- Si(110) with each topmost Si atom capped by a single H, band of the Si-H stretch of SiH bonded to three Si (the higher in wavenumber of 2 such; one mode per cell) at the reacting site after the step Si-H* + SiMe3(NMe2) → Si-SiMe3* + HNMe2, A$_{cell}$ = 1.3 nm²: rev-vdW-DF2 (remark: the product may have lower forms) avg. bond length (stretching bonds) 1.498 Å
- alpha-cristobalite SiO$_{2}$ (101) surface carrying 4.9 × 10¹⁴ single silanols/cm², band of the antisymmetric Si-H stretch of SiH2 bonded to I and O (one mode per cell) at the reacting site after the step O-H* + SiH2I2 → O-SiH2I* + HI, A$_{cell}$ = 1.6 nm²: r2SCAN+rVV10 (remark: the product may have lower forms) avg. bond length (stretching bonds) 1.472 Å, interatomic force constant along the bond axis, from the Cartesian Hessian 17.8 eV/Å²